DFT results

Within r²SCAN, orthorhombic BaMgZnV2O8 (space group Iba2) is found to have a gap slope with pressure of -2.8 meV/GPa, a calculated gap slope with log volume of 0.27 eV, a calculated least direct gap slope with log volume of 0.26 eV and a hydrostatic bulk modulus of 95.6 GPa.